Computed values

Calculations on a pair of neutral V and Ta atoms in vacuum (head-on approach along the lowest potential curve found, at the stated c.m. energy) with scalar-relativistic LDA (remark: not checked against measurements; lacks spin-orbit coupling, which matters here) yield a distance of closest approach at 1 eV of 1.516 Å, a distance of closest approach at 3 eV of 1.475 Å, a distance of closest approach at 10 eV of 1.377 Å, a distance of closest approach at 30 eV of 1.233 Å and a distance of closest approach at 100 eV of 1.028 Å.
Calculations on SiH4 adsorbed on the Mo(110)(2×1)-O surface with O in threefold hollows at 1/2 ML (intact molecule, surface coverage 0.89 nm^-2) with r2SCAN+rVV10 (remark: at best metastable, as a reacted form is lower in r2SCAN+rVV10) yield a q_ads (Bader, net) of 0.04 e and a change in work function on adsorption (ΔΦ) of -0.47 eV.
With binary-encounter-Bethe (BEB) theory on Hartree-Fock orbitals with an ωB97M-V threshold, we obtain for gaseous CH2FCH2F (name: 1,2-difluoroethane) a peak electron-impact TICS of 6.50 Å².
Calculations on a surface O atom (bonded to Ti; accepting an H bond from N, accepting an H bond from O; 0.2 Å below the adsorbate-free surface's top heavy atom) beside reacted SiMe2(NMe2)2 (turned into C6H19N2Si (with H from the slab, with no bond to the surface)) on anatase TiO2(001) hydroxylated to 4.7 terminal OH groups/nm² (at a coverage of 0.78/nm²) with PBEsol ΔSCF on r2SCAN+rVV10 geometries (remark: its lab check passed, but had no case like this; the real surface's full reconstruction is left out; other products may be lower) yield a binding energy E_b of the oxygen 1s level with respect to the vacuum level of the surface without adsorbates (calibrated to one measured line) of 535.34 eV and an O 1s binding energy shift relative to the substrate peak of -0.34 eV.